Calculated properties

Crystal; Space group; lab value; Theory; Incompressibility [GPa]
Ni₅Ge; #67; -; DFT-r2SCAN; 211
Hf₂ZrIrN; #63; -; DFT-r2SCAN; 194
HfSe₅; #63; -; r2SCAN+D4; 28
Sr₂Mg(PO₄)₂; #14; -; DFT-r2SCAN; 79
MnNiSi2; P21; -; DFT-r2SCAN; 185
AuGeTe; #31; -; r2SCAN+D4; 35
Y₄InSe₆; #63; -; r2SCAN+rVV10; 50
CaCd₂Zn; #63; -; DFT-r2SCAN; 50
alpha-quartz BeF2; P3121; BeF2 (amorphous): bulk modulus = 19 GPa (adiabatic); r2SCAN+rVV10; 29
Bi2OS2; P4/nmm; -; r2SCAN+D4; 70
PbCuO₂Cl; #63; -; r2SCAN+rVV10; 57
Ag₈Sn₃; #12; -; DFT-r2SCAN; 85